DFT results

1. S2Se2Sn5Te in R3m, No. 160, -2.4% biaxial strain in the (10-10) plane: HSE total energy per atom referenced to zero strain 0.307 meV/atom, average in-plane stress (σ_xx + σ_yy)/2 (tensile > 0) -0.689 GPa
2. chalcopyrite MgP2Si, +1.5% shear strain between [100] and [001]: AM05 calculated band gap 1.21 eV; vs lab value: unstrained MgP2Si (chalcopyrite, I-42d): band gap = 2.03 eV